Computed values

formula  symmetry  method  remark  heat of formation [eV atom⁻¹]
Co3NiSi4  R3  MACE-MPA-0 (machine-learned potential)  -  -0.58
Al2B3N4Sb  Cm, no. 8  LDA  doubtful: it includes the strain energy of another functional's geometry  -0.91
Ca5Fe2As6  Pbam, no. 55  PBE  -  -0.77
Au4NCl  I-4m2  PBEsol  -  0.58